{"compound": "TiPt5Si", "space_group": "P4/mmm", "system": "pair: Pt Ti", "method": "PET-MAD, in a cluster expansion on structures that the potential relaxed and DFT didn't", "remark": "or higher", "critical temperature for disordering predicted by a machine-learned interatomic potential's cluster expansion [K]": 4000, "complete disordering temperature (MLIP-based cluster expansion) [K]": 4000}